Calculated properties

Within r2SCAN, zinc-blende GaP (F-43m) is found to have a density of 4.12 g/cm³, an energy above competing phases of -454 meV/atom and a cohesive energy of 3.64 eV/atom. Experimentally, it has a density of 4.13 g/cm³ (theoretical density) and a cohesive energy of 3.56 eV per atom (bulk 3D crystal).
Within r2SCAN, LuNiGa5 (P4/mmm) is found to have a density of 8.34 g/cm³, an energy above competing phases of -6 meV/atom, a cohesive energy of 3.77 eV/atom and a states at Fermi level of 0.36 per eV per atom.